DFT (PBEsol) predicts that Zr at the (11-22)[1-100] symmetric tilt grain boundary of hcp Ru (areal solute density 1/0.95 nm⁻²) (remark: the same calculation in r2SCAN missed its lab check) has an E_seg at the most favorable segregation site, relative to a substitutional site in bulk Ru (negative if bound) of -0.61 eV.

RPBE//r2SCAN+rVV10 gives the reaction Si(tfac)2* + Htfac(g) → Si(tfac)3* + H* (on O) (tfac = trifluoroacetylacetonate) at a top Si atom (originally bonded to 4 O) on amorphous SiO2 (1.4 free OH per nm²) (lateral cell area of 1.45 nm²) (remark: not checked against measurements; a state may be metastable; another Si also takes a fifth neighbour, which the equation doesn't show; crowded by its periodic images; one patch of a glass that a learned potential made; the site is in a strained three-membered ring; the surface is metastable, as it has a lower form) an energy of reaction for ligand uptake of 0.57 eV.

r2SCAN on r2SCAN+rVV10 geometries gives a surface Hf atom (bonded to 5 O and N, and to Cl of the adsorbate; 1.2 Å below the adsorbate-free surface's top heavy atom) beside reacted HCl (split into Cl (on Hf) and H (on O)) on aminated m-HfO2(001) surface with bridging NH2 and bridging OH coverages of 3.8 and 3.8 nm⁻², respectively (surface coverage 0.95 nm⁻²) (remark: the surface is metastable, as it has a lower form; other products may be lower) a Q_Bader of Hf (ground state) of 2.61 e and a Q_Bader of Hf (final state, incl. core-hole charge) of 2.72 e.

r2SCAN+rVV10 gives initially clean Ir(100) after adsorption of 27.2 O atoms per nm² (lateral cell area of 1.18 nm²) (remark: a rebuilt layer, which a real surface needn't reach; from a provisional projection) an ICOHP averaged over the bonds from added O to its Ir neighbours (3 bonded, one or more over 0.6 Å higher than the O) of -4.06 eV and an O–Ir bond order ⟨ICOBI⟩ for added O with 3-fold Ir coordination and at least one bonded Ir more than 0.6 Å above it of 0.46.

r2SCAN on HSE06 geometries predicts that the O–Ge complex (O_C–Ge_C) in C in Fd-3m (charge +1, spin 1/2, about Cs symmetry, nucleus: C with 4 C at 1.53 to 1.54 Å, 3.7 Å from the atom with the most spin, mean of 2 alike) has a spin density integrated over the atom's Voronoi cell of 0.011 electrons.

PBEsol on HSE06 geometries predicts that In at the Zr position (In_Zr) in monoclinic ZrO2 in P2_1/c (charge +1, spin 1, about C1 symmetry, nucleus: O with 3 Zr at 2.05 to 2.18 Å, 2.7 Å from the atom with the most spin) (remark: a lower, rearranged state exists) has an a_iso(¹⁷O) of -3.66 MHz, an axial component of the ¹⁷O hyperfine tensor, (A∥ − A_iso)/2 of -8.44 MHz, a quadrupolar coupling constant χ of oxygen-17 of -1.83 MHz and a spin density integrated over the atom's Voronoi cell of 0.109 electrons.

HSE06 on r2SCAN geometries gives a Zn atom (bonded to 4 O; 3.62 Å from the defect) at an O vacancy (charge +2; the missing O was bonded to 1 Ga and 3 Zn; nearest metals Zn at 2.0 Å, Zn at 2.5 Å, Zn at 2.8 Å, Zn at 2.8 Å and Ga at 3.0 Å) in non-crystalline In–Ga–Zn oxide with [In]:[Ga]:[Zn] = 1:3:6 (remark: such values missed their lab check; a learned potential made the glass; includes a lasting rearrangement of the glass) a ⁶⁷Zn C_Q of 16.1 MHz.

r2SCAN+rVV10 predicts that polar o-Hf0.5Zr0.5O2 with 12.5% of the cations replaced by Y and 3.12% of the O sites left vacant as compensation ((001)-oriented film at +2% epitaxial strain, biaxial, one Hf14Zr14Y4O62 special quasirandom structure, uniform switching in which polar layers become spacers and vice versa) (remark: this method missed its lab check; real films switch at far lower fields) has an intrinsic E_c from the steepest slope of the path (forward) of 4.4 MV/cm and a homogeneous-switching coercive field from the path's steepest slope, backward of 2.4 MV/cm.